{"formula": "hP12-WB2", "sg": "P63/mmc", "xc": "r2SCAN+rVV10", "total magnetic moment per atom [μB per atom]": 0.00}
{"formula": "SrIr₂Si₂ (strontium iridium silicide)", "sg": "#139", "case": "(001) surface", "xc": "r2SCAN+rVV10", "surface formation energy [J m-2]": 1.37}
{"formula": "beta-V₂O₅", "sg": "#11", "case": "interstitial argon (Arᵢ)", "xc": "r2SCAN+rVV10, against HSE06's band edges", "E_C − E_D [eV]": 1.36, "depth of the defect's deepest level from the nearer band edge [eV]": 1.36}
{"formula": "intermetallic HfCu₂Zn", "sg": "#225", "xc": "r2SCAN+rVV10", "density [g/cm^3]": 10.89, "energy above the convex hull of competing phases [meV atom⁻¹]": -2, "atomization energy per atom [eV atom⁻¹]": 4.38, "density of states at the Fermi energy [per eV per atom]": 0.31}
{"formula": "Mg₂₆NiO₂₇ (magnesium nickel oxide)", "sg": "#225", "xc": "r²SCAN", "remark": "the magnetic order is undecided", "maximum on-site magnetic moment [μ_B]": 1.65, "saturation magnetization [T]": 0.05}